Simulation summary

HgTi$_{2}$N$_{2}$Cl$_{4}$ (space group #14) was studied in r2SCAN+rVV10, where its density equals 4.27 g/cm³ and its cohesive energy equals 4.35 eV/atom.